HgSnSTe (Pmm2), at the lattice parameters of PbHgSTe
functional: r2SCAN meta-GGA
average distance from each atom to its closest neighbor: 2.761 Å
mean Sn-site bond distance (CN = 6): 3.135 Å

Ti₃WSe₅TeS₂ (P3m1), [11̄00], [0001] shear strain component = +1.5%
functional: rVV10
average distance from each atom to its closest neighbor: 2.561 Å
minimum distance from Ti to its nearest neighbors: 2.403 Å
longest Ti bond length in the first coordination shell: 2.592 Å

ordered Ga₀.₅Al₁.₅O₃ (R3), [112̄0], [11̄00] shear strain component = +3%
functional: DFT (PBEsol)
average distance from each atom to its closest neighbor: 1.866 Å
minimum distance from Ga to its nearest neighbors: 1.897 Å
longest Ga bond length in the first coordination shell: 2.123 Å

ordered Hf₀.₅Ti₀.₅O₂ (Cm), +2% axial strain along [010] at fixed cross-section
functional: DFT (PBE)
average distance from each atom to its closest neighbor: 1.920 Å
minimum distance from O to its nearest neighbors: 1.740 Å
longest O bond length in the first coordination shell: 2.366 Å

titanium(IV) oxide (P6₂22), [11̄00], [112̄0] shear strain component = +4.5%
functional: DFT (PBEsol)
average distance from each atom to its closest neighbor: 1.807 Å
minimum distance from O to its nearest neighbors: 1.803 Å
longest O bond length in the first coordination shell: 1.814 Å

ordered HgSe₀.₅Te₀.₅ (P4̄m2), at the lattice parameters of Cd₂SeTe
functional: DFT (PBE)
average distance from each atom to its closest neighbor: 2.750 Å
mean Hg-site bond distance (CN = 4): 2.779 Å

Ni₂V (I4/mmm), at the lattice parameters of TaNi₂
functional: DFT (PBE)
average distance from each atom to its closest neighbor: 2.565 Å
mean V-site bond distance (CN = 10): 2.601 Å

ordered Ga₀.₅Al₀.₅P (P4̄m2), at the lattice parameters of GaAlAs₂
functional: DFT (PBE)
average distance from each atom to its closest neighbor: 2.483 Å
mean P-site bond distance (CN = 4): 2.486 Å